Simulation summary

optB88-vdW//rev-vdW-DF2 predicts that the reaction SiI3CH3* → SiI2CH3* + I* on Si-terminated TaSi2(10-12) (remark: the same calculation in rev-vdW-DF2 missed its lab check) has an E_TS − E_IS, with the adsorbed reactant as initial state of 0.31 eV and a transition-state energy relative to the gas-phase reactant of -0.42 eV.
rev-vdW-DF2 gives the reaction Ru(PhEt)(chd)* → Ru(cyclo[CH2CHCHCHCHCH])(PhEt)* + H* on Ru(0001) (PhEt: ethylbenzene, chd: 1,3-cyclohexadiene) (remark: this method missed its lab check) an E_TS − E_IS, with the adsorbed reactant as initial state of 1.18 eV and a transition-state energy relative to the gas-phase reactant of -0.76 eV.
RPBE//rev-vdW-DF2 gives the reaction SiCl2F* → SiClF* + Cl* on Si-terminated NbSi2(10-12) an E_TS − E_IS, with the adsorbed reactant as initial state of 0.20 eV.
r2SCAN+rVV10//rev-vdW-DF2 predicts that *HCOOH → *HCOO + *H on Ir(111) predosed with fluorine to 11.6 atoms nm⁻² (1.03 nm² of surface per periodic cell) (remark: the same calculation in rev-vdW-DF2 missed its lab check on clean surfaces' barriers; the barrier may be too high, as the path starts above the reactants' lowest state) has an E_TS − E_IS, with the adsorbed reactant as initial state of 1.03 eV, a reverse barrier height, E_b,rev, from products at infinite separation on the surface of 1.24 eV and a ΔE_a,app (covered − clean), with gas-phase reference states of -0.48 eV.
optB88-vdW//rev-vdW-DF2 predicts that BHF2(a) → BHF(a) + F(a) on the Mo(110) facet (remark: the same calculation in rev-vdW-DF2 missed its lab check) has an E_TS − E_IS, with the adsorbed reactant as initial state of 0.30 eV and a transition-state energy relative to the gas-phase reactant of -0.82 eV.
optB88-vdW//rev-vdW-DF2 gives the reaction BH2OC(CH3)(CHC(CH3)(O))* → acac* + BH2* on Cu(111) (acac: acetylacetonate) (remark: the same calculation in rev-vdW-DF2 missed its lab check) an E_TS − E_IS, with the adsorbed reactant as initial state of 0.98 eV and a transition-state energy relative to the gas-phase reactant of 0.78 eV.
rev-vdW-DF2 predicts that SiF3N(CH3)2(ads) → SiF2N(CH3)2(ads) + F(ads) on Si-terminated Mo3Si(110) (remark: this method missed its lab check; the barrier may be too low, as DFT didn't follow the whole path; DFT didn't follow the whole path) has an E_TS − E_IS, with the adsorbed reactant as initial state of 0.43 eV and a transition-state energy relative to the gas-phase reactant of -0.16 eV.
RPBE//rev-vdW-DF2 predicts that the reaction Ru(CH3C(CH2)C(CH2)CH2)(CO)3* → Ru(CO)3* + CH3C(CH2)C(CH2)CH2* on Ru/Si-terminated CsCl-type RuSi(110) has an E_TS − E_IS, with the adsorbed reactant as initial state of 0.49 eV.